| Compound | Space group | Case | measured | Theory | Remark | Result |
|---|---|---|---|---|---|---|
| Pt₃Fe₂Ni intermetallic | Pmm2, no. 25 | on the lattice of Mn3Fe2Ni | - | PBE | - | electronic density of states near the Fermi level (within about 0.2 eV) 1.065 states/eV per atom; spin polarization near the Fermi level 26.80 %; maximum local spin moment 1.960 μB |
| MnIr2Au | Pmm2 | on the lattice of MnCo2Au | - | LDA | - | electronic density of states near the Fermi level (within about 0.2 eV) 1.044 states/eV per atom; mean carrier speed at the Fermi energy 1.951 10⁵ m/s; spin polarization near the Fermi level 1.59 %; maximum local spin moment 2.957 μB |
| β′-AgZn | - | - | - | MS2 | - | electronic density of states near the Fermi level (within about 0.2 eV) 0.235 states/eV per atom; mean carrier speed at the Fermi energy 15.09 10⁵ m/s |
| strontium niobium carbide SrNb₂C₂ | P2/m, no. 10 | +2% biaxial strain in the (010) plane, other dimensions held | - | PBEsol | - | electronic density of states near the Fermi level (within about 0.2 eV) 0.652 states/eV per atom; energy relative to the unstrained structure 12.62 meV per atom; average in-plane stress (tensile positive) 5.862 GPa |
| Zr₅C₂N₃ | C2/m, no. 12 | +0.75% uniaxial strain along [100] | - | r2SCAN+rVV10 | - | electronic density of states near the Fermi level (within about 0.2 eV) 0.268 states/eV per atom |
| B20 nickel monosilicide | - | - | - | LDA | - | electronic density of states near the Fermi level (within about 0.2 eV) 0.320 states/eV per atom |
| Cd₄Sn₃Pb intermetallic | I4̄2m, no. 121 | on the lattice of In4Sn3Pb | - | PBE+D3 | - | electronic density of states near the Fermi level (within about 0.2 eV) 0.597 states/eV per atom |
| tantalum tungsten molybdenum silicide TaWMoSi₆ | Cm, no. 8 | +3% shear strain between [100] and [010] | - | LDA | - | electronic density of states near the Fermi level (within about 0.2 eV) 0.244 states/eV per atom; energy relative to the unstrained structure 8.094 meV per atom; shear stress τ 6.416 GPa |
| lithium hafnium molybdenum oxide Li₂HfMoO₄ | P6̄m2, no. 187 | - | - | PBE | - | electronic density of states near the Fermi level (within about 0.2 eV) 0.639 states/eV per atom |
| SbBN₂ | Pmmn, no. 59 | at 1.5 GPa | - | MS2 | - | electronic density of states near the Fermi level (within about 0.2 eV) 0.236 states/eV per atom |
| Ga₂Al₂N₃As | P3m1, no. 156 | +3.6% shear strain between [0001] and [1-100] | - | WC | doubtful: the average over energy may be far from the value at the Fermi level itself, and can even change the other way | electronic density of states near the Fermi level (within about 0.2 eV) 0.118 states/eV per atom |
| Sc₂Zr₃Al₃ intermetallic | Amm2, no. 38 | - | - | PBE | - | electronic density of states near the Fermi level (within about 0.2 eV) 0.876 states/eV per atom |
| ZnTiPt₂ intermetallic | Fm3̄m, no. 225 | - | - | PBE | - | electronic density of states near the Fermi level (within about 0.2 eV) 0.691 states/eV per atom; mean carrier speed at the Fermi energy 4.514 10⁵ m/s |
| cobalt nickel titanium germanide Co₂Ni₂TiGe | P3m1, no. 156 | at 5 GPa | - | PBE | - | electronic density of states near the Fermi level (within about 0.2 eV) 0.714 states/eV per atom |
| tungsten molybdenum chromium nitride WMo₂CrN₄ | P3̄m1, no. 164 | - | - | WC | - | electronic density of states near the Fermi level (within about 0.2 eV) 0.463 states/eV per atom |
| siderite (FeCO3) | R-3c | spins ferromagnetic | FeCO3 (calcite type, R-3c): ordered moment = 5 μB (for Fe, neutron diffraction) | PBEsol | - | electronic density of states near the Fermi level (within about 0.2 eV) 0.900 states/eV per atom; spin polarization near the Fermi level -100 %; maximum local spin moment 3.587 μB |
| TaMoC2 | P-6m2 | - | - | PBE | - | electronic density of states near the Fermi level (within about 0.2 eV) 0.445 states/eV per atom; mean carrier speed at the Fermi energy 5.671 10⁵ m/s |
| Ti₂TaCo₃ intermetallic | P4/mmm, no. 123 | on the lattice of Ti2TaRu3 | - | PBE | - | electronic density of states near the Fermi level (within about 0.2 eV) 1.139 states/eV per atom; spin polarization near the Fermi level -11.26 %; maximum local spin moment 0.972 μB |
| molybdenum titanium niobium nitride MoTi₃NbN₅ | I4mm, no. 107 | - | - | LDA | - | electronic density of states near the Fermi level (within about 0.2 eV) 0.486 states/eV per atom |
| SbAs | R3m | - | - | r2SCAN+D3(BJ) | - | electronic density of states near the Fermi level (within about 0.2 eV) 0.064 states/eV per atom |
| RuCuCo intermetallic | Imm2, no. 44 | on the lattice of RuIrCo | - | r²SCAN | - | electronic density of states near the Fermi level (within about 0.2 eV) 0.811 states/eV per atom; mean carrier speed at the Fermi energy 3.180 10⁵ m/s; spin polarization near the Fermi level -23.77 %; maximum local spin moment 2.045 μB |
| LaLi₂In intermetallic | Fm3̄m, no. 225 | - | - | PBE | - | electronic density of states near the Fermi level (within about 0.2 eV) 0.294 states/eV per atom; mean carrier speed at the Fermi energy 3.723 10⁵ m/s |
| GeSi₃C₃Sn | Pmm2, no. 25 | - | - | LDA | - | electronic density of states near the Fermi level (within about 0.2 eV) 0.160 states/eV per atom |
| CePdGa6 | P4/mmm | -3% biaxial strain in the (100) plane | - | PBE | doubtful: the average over energy may be far from the value at the Fermi level itself, and can even change the other way | electronic density of states near the Fermi level (within about 0.2 eV) 0.928 states/eV per atom |
| HfCoGe2Si2 | R3m | - | - | r²SCAN | - | electronic density of states near the Fermi level (within about 0.2 eV) 0.260 states/eV per atom |
| zirconium niobium silicide ZrNbSi₂ | Pmmm, no. 47 | - | - | PBEsol | - | electronic density of states near the Fermi level (within about 0.2 eV) 0.570 states/eV per atom; mean carrier speed at the Fermi energy 5.156 10⁵ m/s |
| ZrNiAl intermetallic | P6̄2m, no. 189 | +1% biaxial strain in the (11-20) plane | - | PBEsol | - | electronic density of states near the Fermi level (within about 0.2 eV) 0.552 states/eV per atom |
| titanium palladium germanide TiPdGe | P6̄2m, no. 189 | -3% biaxial strain in the (0001) plane | - | rev-vdW-DF2 | - | electronic density of states near the Fermi level (within about 0.2 eV) 0.587 states/eV per atom |
| hafnium molybdenum nitride HfMoN₂ | P6̄m2, no. 187 | -4.5% biaxial strain in the (0001) plane, other dimensions held | - | PBE | - | electronic density of states near the Fermi level (within about 0.2 eV) 0.327 states/eV per atom; mean carrier speed at the Fermi energy 4.908 10⁵ m/s; energy relative to the unstrained structure 111.7 meV per atom; average in-plane stress (tensile positive) -35.49 GPa |
| Tl₂SbBi | P4̄m2, no. 115 | - | - | PBE | - | electronic density of states near the Fermi level (within about 0.2 eV) 0.224 states/eV per atom; mean carrier speed at the Fermi energy 5.355 10⁵ m/s |
| CsCl-type RuSi | Pm-3m | - | - | PW91 | - | electronic density of states near the Fermi level (within about 0.2 eV) 0.132 states/eV per atom |
| ordered EuCd₀.₅Zn₀.₅ | P4/mmm, no. 123 | at 3 GPa | - | RPBE | doubtful | electronic density of states near the Fermi level (within about 0.2 eV) 0.575 states/eV per atom; spin polarization near the Fermi level -1.00 % |